Formula  System  Method  Remark  Result
O segregated at the Σ3 (112)[1-10] symmetric tilt grain boundary in fcc Cu  Γ = 1/0.63 atoms/nm²  DFT (r2SCAN)  this method missed its lab check  minimum segregation energy over all sites, relative to an interstitial site in bulk Cu (negative if bound) -0.76 eV
H at the coincidence interface of Cu(111) with N-terminated WC-type TaN(0001)  most stable interstitial site, one solute atom per 0.66 nm², matched at 4:3 surface cells, rotated by 30°, TaN strained by -0.6% and -0.6%  DFT (r2SCAN)  not checked against measurements; an idealized interface, with no sites tried inside the TaN  segregation energy from interstitial solution in bulk copper (negative when the solute is bound) 0.06 eV
O segregant at the Al-terminated Cu(111)/α-Al₂O₃(0001) coincidence interface  A = 0.72 nm² per solute, coincidence lattice of 13:4 surface meshes, azimuthal rotation 13.9°, Al₂O₃ strained by -4.2% and -4.2%  DFT (r2SCAN)  not checked against measurements; an idealized interface, with no sites tried inside the Al2O3; the cell's two interfaces act on each other across the thin layer  minimum segregation energy over all sites, relative to an interstitial site in bulk Cu (negative if bound) -2.83 eV